Simulation summary

- orthorhombic MnKCl3 (No. 62): r²SCAN+U+rVV10 shear elastic modulus 16 GPa, E 42 GPa
- orthorhombic AlBO3 (No. 60): r2SCAN shear elastic modulus 146 GPa, E 362 GPa
- cubic K2CsSb (No. 225): r2SCAN shear elastic modulus 10 GPa, E 24 GPa
- monoclinic BaCo3P4O14 (No. 14): r²SCAN+U shear elastic modulus 46 GPa, E 119 GPa
- tetragonal Zr3GeO8 (No. 121): r2SCAN shear elastic modulus 64.1 GPa, E 175 GPa
- Y5FeRu (Cc): r2SCAN shear elastic modulus 21 GPa, E 56 GPa
- orthorhombic Mo2O5 (No. 52): r²SCAN+U shear elastic modulus 26 GPa, E 65 GPa
- monoclinic Mg3Cs2H8 (No. 12): r2SCAN shear elastic modulus 12 GPa, E 31 GPa
- β-Nb2C (No. 162): r2SCAN shear elastic modulus 126 GPa, E 323 GPa
- orthorhombic SnPbAgSbTe4 (No. 47): r2SCAN shear elastic modulus 23 GPa, E 61 GPa
- monoclinic Nb3TiYCa3O12 (No. 7): r2SCAN shear elastic modulus 74 GPa, E 196 GPa
- MgV3O8 (P21/c): r²SCAN+U shear elastic modulus 46 GPa, E 120 GPa
- Sr2AsI (R-3m): r2SCAN shear elastic modulus 18 GPa, E 46 GPa
- orthorhombic ZnTc2Si3 (No. 38): r2SCAN shear elastic modulus 168 GPa, E 402 GPa
- orthorhombic MoScZnS4 (No. 74): r2SCAN shear elastic modulus 35 GPa, E 92 GPa
- cubic WBaRa2O6 (No. 225): r2SCAN shear elastic modulus 21 GPa, E 58 GPa
- tetragonal BeMgTe2 (No. 122): r²SCAN+rVV10 shear elastic modulus 23 GPa, E 59 GPa
- orthorhombic MoNbO4 (No. 29): r²SCAN+U shear elastic modulus 65 GPa, E 172 GPa
- rhombohedral WIn3O6 (No. 146): r²SCAN+U shear elastic modulus 59 GPa, E 158 GPa
- monoclinic FeMnCu2Y4O10 (No. 6): r²SCAN+U shear elastic modulus 45 GPa, E 121 GPa
- tetragonal VLuGe (No. 139): r2SCAN shear elastic modulus 65 GPa, E 159 GPa
- orthorhombic NiSrN (No. 63): r2SCAN shear elastic modulus 32 GPa, E 82 GPa
- perovskite YTiO3 (Pnma): r²SCAN+U shear elastic modulus 76 GPa, E 202 GPa
- monoclinic NbTiLaCaO6 (No. 9): r2SCAN shear elastic modulus 72 GPa, E 190 GPa
- Sc3HO2S2 (P3m1): r²SCAN+rVV10 shear elastic modulus 83 GPa, E 207 GPa
- Li2C2 (Immm): r2SCAN shear elastic modulus 30 GPa, E 74 GPa
- SrIn2 (P63/mmc): r2SCAN shear elastic modulus 32 GPa, E 75 GPa
- orthorhombic Ti2In3S8 (No. 44): r2SCAN shear elastic modulus 27 GPa, E 69 GPa
- tetragonal Al5KP4Te2 (No. 119): r2SCAN shear elastic modulus 31.7 GPa, E 80.1 GPa
- T2-Al2MgC2 (No. 164): r²SCAN+rVV10 shear elastic modulus 103 GPa, E 249 GPa
- orthorhombic SbO5As (No. 19): r2SCAN shear elastic modulus 46 GPa, E 112 GPa
- monoclinic ZrSc10O2N10 (No. 12): r2SCAN shear elastic modulus 148 GPa, E 355 GPa